Simulation summary

Within DFT-r2SCAN, GaV3O9 (space group C2/c) is found to have a high-frequency dielectric constant ε_∞ of 3.82, an ε_0 − ε_∞ of 5.85, an optical refractive index of 1.95, a birefringence Δn of 0.043, a sub-bandgap reflectance of 0.104 and an electronic polarizability of 22.5 Å³ per formula unit.

HfVGe (space group P4/nmm) was studied in DFT-r2SCAN, where its maximum phonon frequency equals 315 cm-1, its arithmetic mean of the phonon frequencies equals 193 cm-1, its T_D derived from the average phonon frequency equals 371 K, its widest gap in the phonon density of states equals 0 cm-1, its zero-point energy (ZPE) equals 36.0 meV/atom and its gravimetric heat capacity at constant volume (298 K) equals 0.229 kJ/(kg K).

Within r2SCAN+rVV10, C₄H₄AgF₄N₂NbO (space group Cmce, No. 64) (remark: without LO-TO splitting) is found to have an ω_max(Γ) of 3236 cm-1.

Within DFT-r2SCAN, MgO (space group P63/mmc) (at 600 K) is found to have a frequency at 50% cumulative lattice thermal conductivity for 100 nm grains of 258 cm-1 and a frequency at 90% cumulative lattice thermal conductivity for 100 nm grains of 418 cm-1.